Task: estimate the PET-MAD-S 1.6 (machine-learned potential) result for the point defect V_N^× in cubic Hf4BN3 (space group Pm-3m, no. 221) (32-atom cell, from the pure elements).
Answer: defect formation energy 3.81 eV

Task: estimate the SevenNet-l3i5 (machine-learned potential) result for monoclinic BiSbGe2O7 (space group C2, no. 5).
Answer: energy of formation -1.46 eV per atom

Q: What does PBEsol give for tetragonal Sc6RuCo (space group I4/mmm, no. 139)?
A: The transverse speed of sound in a polycrystal is 2.528 km/s and the elastic Debye temperature is 311.9 K.

Q: What does HSE03 give for a (111) slab of cubic Cu3Si (tricopper silicide) (space group Pm-3m, no. 221) (10.4 Å film) (remark: doubtful: it includes the strain energy of another functional's geometry)?
A: The surface energy is 1.02 J/m².

Q: What does PBEsol give for the point defect Te_Hg^× (next to 1 Se and 3 Te) in trigonal Cd4Hg2SeTe5 (space group P3m1, no. 156) (36-atom cell)?
A: The computed gap between filled and empty levels is 0.120 eV.

Task: estimate the r2SCAN result for a (001)-oriented tetragonal Cd4SnS5 surface (space group I4/mmm, no. 139) (13.6 Å film).
Answer: surface energy 0.45 J/m²

Task: estimate the optB88-vdW result for the point defect V_Sn^× (site 2 of 3) in triclinic Sn3SbBi3 (space group P-1, no. 2) (28-atom cell, from the pure elements) (remark: doubtful: it includes the strain energy of another functional's geometry).
Answer: defect formation energy -0.20 eV

Task: estimate the HSE06 result for a (001)-oriented orthorhombic Ti2Sn surface (space group Cmcm, no. 63) (11.1 Å film).
Answer: work function 4.17 eV

Task: estimate the r²SCAN-L result for a sheet of monoclinic Mo3S5Te (space group Cm, no. 8) (2 layers) (remark: doubtful).
Answer: ionization potential 4.56 eV

Task: estimate the optB88-vdW result for the (110) surface of Ti2MoSb (space group P4/mmm) (12.0 Å film).
Answer: work function 4.57 eV

Q: What does PBEsol give for a (11-20)-oriented hexagonal Ni5Cu surface (space group P-6m2, no. 187) (4.9 Å film)?
A: The computed band gap is 0.00 eV.

Q: What does LDA give for the point defect V_P^× (site 3 of 3) in orthorhombic GaAl5P3As3 (space group Pmm2, no. 25) (24-atom cell, from the pure elements) (remark: doubtful: it includes the strain energy of another functional's geometry)?
A: The defect formation energy is 3.54 eV.